Calculated properties

Task: estimate the HSE06+D3 result for AgCuMgSiTe₄ (I4̄).
Answer: volume 28.0 Å³ per atom

Q: What does HSE06 hybrid DFT give for ordered ZnSe₀.₇₅S₀.₂₅ (R3m)?
A: The volume is 22.3 Å³ per atom.

Task: estimate the HSE06 hybrid DFT result for Ag₂CrO₂ (P3̄m1).
Answer: volume 13.2 Å³ per atom

Task: estimate the r2SCAN meta-GGA result for GdCo₁₂B₆ (R3̄m).
Answer: volume 9.8 Å³ per atom